DFT results

transition-state theory on HSE06-D3(BJ)//r2SCAN+rVV10 gives the reaction Ru(acac)3 → Ru(acac)2* + acac* (Ru(acac)3 = tris(acetylacetonato)ruthenium) on amorphous Ta2O5 with 4.7 OH/nm² (1.27 nm² cell, gas at 10 Pa) (remark: r2SCAN+rVV10 missed its lab check on sticking probabilities; a lower path may exist; crowded by its periodic images; one patch of a glass that a learned potential made; other bonds change too; the saddle may be that of another motion; the slab has a lower form; with estimated vibrations) a log10 of the rate constant from the adsorbed state in s⁻¹ at 250 °C of -7.8. RPBE//rev-vdW-DF2 gives the reaction MoO2Cl2(g) + 2/3 NH3(g) → Mo(s) + 1/3 N2(g) + O2(g) + 2 HCl(g) (remark: this method missed its lab check, putting depositions too far uphill) a reaction energy without zero-point or thermal corrections of 6.00 eV, a ΔG at 200 °C with each gas at 1 bar of 4.78 eV, a ΔG at 300 °C with each gas at 1 bar of 4.57 eV and a ΔG at 400 °C with each gas at 1 bar of 4.36 eV.